Relaxed structures from a DFT study of a free-standing (0001) film of 10 cation layers cut from wurtzite (P63mc) GaN; 2×2 cell, with 1 × (N³⁻ added on the positive face and N³⁻ taken off on the negative face) per 35 Å² cell

They can include metastable forms, forms that only their symmetry keeps from distorting, and reference structures, such as a clean host or a free molecule. Many lattices were held, and may come from another functional. Learned potentials proposed many of the starting structures, and made any amorphous part.

A film (40 Ga and 40 N atoms), relaxed in r2SCAN+rVV10:
80
Lattice="6.3693 0 0 3.1847 5.516 0 0 0 39.2" pbc="T T F"
N 3.182 1.86 7.02
N 4.746 4.567 7.02
N 7.989 4.568 7.021
Ga 3.183 3.665 7.549
Ga 1.794 0.789 7.592
Ga 4.57 0.789 7.592
Ga 6.367 3.901 7.592
N 1.573 0.916 9.544
N 4.792 0.917 9.544
N 6.367 3.645 9.544
N 3.183 3.664 9.583
Ga 3.183 1.848 10.167
Ga 6.367 1.827 10.183
Ga 4.756 4.573 10.167
Ga 7.979 4.573 10.166
N 3.183 1.819 12.134
N 6.368 1.826 12.14
N 4.781 4.587 12.133
N 7.954 4.587 12.133
Ga 1.592 0.905 12.766
Ga 4.774 0.905 12.766
Ga 3.183 3.664 12.752
Ga 6.368 3.666 12.766
N 1.59 0.906 14.726
N 4.775 0.906 14.726
N 3.183 3.664 14.717
N 6.367 3.664 14.726
Ga 3.183 1.827 15.352
Ga 6.367 1.826 15.353
Ga 4.774 4.583 15.352
Ga 7.961 4.583 15.351
N 3.183 1.827 17.312
N 6.368 1.826 17.313
N 4.775 4.583 17.312
N 7.961 4.584 17.31
Ga 1.591 0.907 17.939
Ga 4.775 0.906 17.94
Ga 3.183 3.665 17.941
Ga 6.369 3.665 17.939
N 1.591 0.907 19.899
N 4.776 0.906 19.899
N 3.182 3.666 19.9
N 6.369 3.666 19.899
Ga 3.184 1.827 20.526
Ga 6.367 1.827 20.525
Ga 4.776 4.584 20.526
Ga 7.96 4.584 20.533
N 3.184 1.824 22.485
N 6.367 1.824 22.484
N 4.776 4.58 22.484
N 7.96 4.582 22.497
Ga 1.591 0.904 23.105
Ga 4.776 0.91 23.12
Ga 3.187 3.66 23.12
Ga 6.364 3.66 23.12
N 1.591 0.9 25.057
N 4.775 0.911 25.083
N 3.191 3.653 25.083
N 6.359 3.654 25.083
Ga 3.165 1.809 25.716
Ga 6.385 1.809 25.715
Ga 4.775 4.598 25.716
Ga 7.96 4.578 25.678
N 7.959 4.576 27.621
N 3.148 1.798 27.682
N 6.402 1.798 27.682
N 4.775 4.615 27.683
Ga 4.775 0.912 28.234
Ga 3.194 3.649 28.234
Ga 6.355 3.649 28.234
Ga 1.59 0.898 28.501
N 4.775 0.877 30.168
N 3.164 3.666 30.168
N 6.385 3.666 30.168
Ga 7.959 4.575 30.447
N 1.59 0.898 30.644
Ga 3.351 1.914 31.063
Ga 6.198 1.914 31.063
Ga 4.774 4.38 31.063
N 4.774 2.736 32.18

A film (40 Ga and 40 N atoms), relaxed in r2SCAN+rVV10:
80
Lattice="6.3693 0 0 3.1847 5.516 0 0 0 39.2" pbc="T T F"
N 3.214 0.017 7.014
N 6.338 0.017 7.014
N 4.776 2.722 7.014
Ga 1.591 0.677 7.593
Ga 4.776 0.919 7.551
Ga 3.394 3.798 7.593
Ga 6.158 3.798 7.593
N 1.592 0.946 9.548
N 3.16 3.663 9.548
N 6.392 3.663 9.548
N 4.776 0.919 9.589
Ga 3.199 1.83 10.18
Ga 6.354 1.83 10.18
Ga 4.776 4.596 10.19
Ga 7.961 4.613 10.18
N 3.182 1.84 12.149
N 6.371 1.84 12.149
N 4.776 4.596 12.134
N 7.961 4.594 12.149
Ga 1.592 0.926 12.774
Ga 4.777 0.919 12.768
Ga 3.178 3.674 12.773
Ga 6.375 3.674 12.773
N 1.592 0.917 14.733
N 4.777 0.92 14.731
N 3.186 3.678 14.732
N 6.367 3.678 14.732
Ga 3.186 1.838 15.359
Ga 6.368 1.838 15.359
Ga 4.777 4.597 15.364
Ga 7.961 4.598 15.358
N 3.185 1.839 17.319
N 6.369 1.839 17.319
N 4.777 4.597 17.322
N 7.962 4.597 17.318
Ga 1.592 0.92 17.948
Ga 4.777 0.919 17.947
Ga 3.184 3.678 17.948
Ga 6.37 3.678 17.948
N 1.592 0.92 19.907
N 4.777 0.919 19.907
N 3.183 3.679 19.907
N 6.371 3.679 19.907
Ga 3.186 1.84 20.533
Ga 6.369 1.84 20.534
Ga 4.777 4.597 20.533
Ga 7.962 4.598 20.541
N 3.186 1.84 22.492
N 6.369 1.84 22.492
N 4.777 4.597 22.492
N 7.962 4.598 22.505
Ga 1.593 0.921 23.113
Ga 4.777 0.925 23.128
Ga 3.189 3.676 23.128
Ga 6.365 3.676 23.128
N 1.593 0.921 25.065
N 4.778 0.931 25.091
N 3.194 3.674 25.091
N 6.361 3.674 25.091
Ga 3.168 1.83 25.723
Ga 6.387 1.83 25.723
Ga 4.778 4.618 25.723
Ga 7.962 4.598 25.686
N 7.963 4.599 27.628
N 3.151 1.821 27.69
N 6.405 1.821 27.69
N 4.778 4.639 27.69
Ga 4.778 0.935 28.242
Ga 3.198 3.673 28.242
Ga 6.359 3.673 28.242
Ga 1.594 0.922 28.508
N 4.779 0.902 30.175
N 3.168 3.691 30.175
N 6.389 3.691 30.175
Ga 7.963 4.6 30.455
N 1.594 0.923 30.648
Ga 3.356 1.94 31.068
Ga 6.202 1.94 31.068
Ga 4.779 4.405 31.068
N 4.779 2.761 32.186
